Calculated properties

DFT (r2SCAN) gives Na2CaAl2SiO4(PO4)2 (space group I41/acd) a shear elastic modulus of 94 GPa and an E-modulus of 234 GPa. DFT (r2SCAN) gives InGa2AlO6 (space group P2_1/m, No. 11) a shear elastic modulus of 76 GPa and an E-modulus of 198 GPa.